Computed values

Compound  Space group  Case  Functional  Remark  Result
Fe2 Ni1 Pt1(100) slab  I-4m2  3.7-Å-thick slab  r²SCAN  -  density of states N(E) averaged over approximately E_F ± 0.2 eV 0.857 states/eV per atom; degree of spin polarisation around E_F -59.21 %; largest local spin magnetic moment μ_spin 3.199 μB
Al1 C2 Mg1 V4  P-6m2  -  r²SCAN  -  density of states N(E) averaged over approximately E_F ± 0.2 eV 0.598 states/eV per atom
Bi2 Ni3 Te2(110) slab  C2/m  11.3-Å-thick slab  HISS  -  density of states N(E) averaged over approximately E_F ± 0.2 eV 0.360 states/eV per atom
Fe1 Ir1 Ti2(110) slab  Fm-3m  6.4-Å-thick slab  r²SCAN  doubtful  density of states N(E) averaged over approximately E_F ± 0.2 eV 0.861 states/eV per atom; degree of spin polarisation around E_F -23.76 %; largest local spin magnetic moment μ_spin 2.523 μB
Ge2 Pd1 Sr1 Zn1  I-4m2  -  r²SCAN  -  density of states N(E) averaged over approximately E_F ± 0.2 eV 0.320 states/eV per atom
hcp Ni  P63/mmc  (10-11) surface, 9.4 Å film  vdW-DF2  -  density of states N(E) averaged over approximately E_F ± 0.2 eV 2.178 states/eV per atom; degree of spin polarisation around E_F -85.67 %; largest local spin magnetic moment μ_spin 0.722 μB
Nb1 Pd8  -  thin film exposing the (100) face, approximately 8 Å thick, {110} in cubic notation, with silver replacing the outermost palladium  PBEsol  -  density of states N(E) averaged over approximately E_F ± 0.2 eV 0.485 states/eV per atom
As2 Cu2 Sr1  -  thin film exposing the (100) face, roughly 11 angstroms thick, using the ordered phase's crystallographic axes  TASK  -  density of states N(E) averaged over approximately E_F ± 0.2 eV 0.297 states/eV per atom
Au1 Cu2 Zn1(100) slab  I-4m2  7.5-Å-thick slab  r²SCAN  -  density of states N(E) averaged over approximately E_F ± 0.2 eV 0.286 states/eV per atom
MoRh4Pt4  I4/mmm  (100) surface, 8.2 Å film  r²SCAN  -  density of states N(E) averaged over approximately E_F ± 0.2 eV 1.502 states/eV per atom
PtPdSi4  R-3m  -  MS-B86bl  -  density of states N(E) averaged over approximately E_F ± 0.2 eV 0.319 states/eV per atom
TiRh3  P63/mmc  (10-11) surface, 9.5 Å film  PBEsol  -  density of states N(E) averaged over approximately E_F ± 0.2 eV 0.941 states/eV per atom
Al4 Ca1 Ir2 Rh1(10-10) slab  R-3m  3.6-Å-thick slab  HSE06  doubtful  density of states N(E) averaged over approximately E_F ± 0.2 eV 0.320 states/eV per atom
Au1 Ca5 Zn4  P4/mmm  -  PBEsol  -  density of states N(E) averaged over approximately E_F ± 0.2 eV 0.670 states/eV per atom
Al4 Pd5 Ta1(110) slab  P4/mmm  8.4-Å-thick slab  PBEsol  -  density of states N(E) averaged over approximately E_F ± 0.2 eV 0.499 states/eV per atom
Ag1 Ba4 Ge1(001) slab  C2/c  6.2-Å-thick slab  r²SCAN  -  density of states N(E) averaged over approximately E_F ± 0.2 eV 0.700 states/eV per atom
Hf1 N4 Ti1 Zr2(11-20) slab  P-6m2  7.7-Å-thick slab  HSE06  -  density of states N(E) averaged over approximately E_F ± 0.2 eV 0.308 states/eV per atom
Ni6Ge2Si  P-62m  (10-10) surface, 5.6 Å film  HSE12s  -  density of states N(E) averaged over approximately E_F ± 0.2 eV 0.251 states/eV per atom
Ni2 Pt1 Ru1(110) slab  P4/mmm  9.3-Å-thick slab  HSE06  -  density of states N(E) averaged over approximately E_F ± 0.2 eV 0.789 states/eV per atom
Br6 Cs2 Ta1(110) slab  Fm-3m  15.1-Å-thick slab  r2SCAN+SOC  -  density of states N(E) averaged over approximately E_F ± 0.2 eV 1.032 states/eV per atom
Cu1 Fe5 Ni6(010) slab  Cmmm  5.3-Å-thick slab  r²SCAN  -  density of states N(E) averaged over approximately E_F ± 0.2 eV 0.883 states/eV per atom; degree of spin polarisation around E_F -62.49 %; largest local spin magnetic moment μ_spin 3.328 μB
TiMoN  I41md  (110) surface, 5.9 Å film  WC  -  density of states N(E) averaged over approximately E_F ± 0.2 eV 0.973 states/eV per atom
Ir1 Rh1 Ti2  Cmcm  -  r2SCAN+D3(BJ)-ATM  -  density of states N(E) averaged over approximately E_F ± 0.2 eV 0.429 states/eV per atom
Cu8 In1(110) slab  I4/mmm  11.0-Å-thick slab  TM  -  density of states N(E) averaged over approximately E_F ± 0.2 eV 0.332 states/eV per atom
Ag1 Ti2 Zr3(101) slab  P4/mmm  11.9-Å-thick slab  PBEsol  -  density of states N(E) averaged over approximately E_F ± 0.2 eV 1.143 states/eV per atom
Al2 Ir2 Ni1 Ru3(110) slab  P4/mmm  9.6-Å-thick slab  optB88-vdW  -  density of states N(E) averaged over approximately E_F ± 0.2 eV 0.925 states/eV per atom
Ca3RhCu  Pmmn  (001) surface, 19.4 Å film  PBEsol  doubtful  density of states N(E) averaged over approximately E_F ± 0.2 eV 0.494 states/eV per atom
Ba1 In5 Y4(110) slab  P4/mmm  8.0-Å-thick slab  r2SCAN+SOC  -  density of states N(E) averaged over approximately E_F ± 0.2 eV 0.825 states/eV per atom
Ag1 Pd1 Sc2(110) slab  Fm-3m  4.7-Å-thick slab  PBEsol  -  density of states N(E) averaged over approximately E_F ± 0.2 eV 0.987 states/eV per atom
niobium tetrafluoride (NbF4)  I4/mmm  -  r2SCAN+D3(BJ)  doubtful: the average over energy may be far from the value at the Fermi level itself, and can even change the other way  density of states N(E) averaged over approximately E_F ± 0.2 eV 0.423 states/eV per atom
Hf1 N4 Nb1 Zr2(110) slab  P4/mmm  11.2-Å-thick slab  HSE03  -  density of states N(E) averaged over approximately E_F ± 0.2 eV 0.294 states/eV per atom
Mn1 Nb1 Ru1 Ti1  -  thin film exposing the (110) face, roughly 9 angstroms thick  r²SCAN  -  density of states N(E) averaged over approximately E_F ± 0.2 eV 0.693 states/eV per atom